DFT results

r2SCAN run on amorphous InGaZnO4 (cooled at 270 K/ps), Ga atom (bonded to 4 O; 3.62 Å from the defect) at an O vacancy holding one H (charge -1; as H on metal; the missing O was bonded to 2 In, 1 Ga and 1 Zn; nearest metals In at 1.9 Å, Ga at 1.9 Å, Zn at 2.0 Å, In at 2.7 Å and Ga at 3.6 Å) (remark: such values missed their lab check; a learned potential made the glass; it may ionize in a larger cell; metals trap two of the electrons, and in HSE06 such forms are almost never as stable as charge +1) finished: ⁷¹Ga quadrupole coupling C_Q (eQV_zz/h) = 24.3 MHz, asymmetry parameter of the nuclear quadrupole interaction = 0.10
r2SCAN run on a-Ga2O3, Ga atom (bonded to 4 O; 3.70 Å from the defect) at an O vacancy (charge 0; the missing O was bonded to 3 Ga; nearest metals Ga at 1.7 Å, Ga at 1.9 Å, Ga at 3.1 Å, Ga at 3.2 Å and Ga at 3.7 Å) (remark: such values missed their lab check; a learned potential made the glass; includes a lasting rearrangement of the glass; the sign means little, as η is near 1) finished: ⁷¹Ga quadrupole coupling C_Q (eQV_zz/h) = 17.7 MHz, asymmetry parameter of the nuclear quadrupole interaction = 0.92
HSE06 on r2SCAN geometries run on amorphous indium gallium zinc oxide with an atomic ratio of In:Ga:Zn = 1:3:2, Ga atom (bonded to 4 O at 1.84 to 1.86 Å), defect-free, quenched sample 5 (remark: such values missed their lab check; a learned potential made the glass) finished: ⁷¹Ga quadrupole coupling C_Q (eQV_zz/h) = -11.0 MHz